Computed values

Q: What does PW91 give for the (001) surface of CuMgO2 (No. 141) (9.1 Å film)?
A: The work function φ is 4.47 eV.

Q: What does PBE give for the (001) surface of Al2CoRu (No. 4) (9.3 Å film)?
A: The work function φ is 4.53 eV.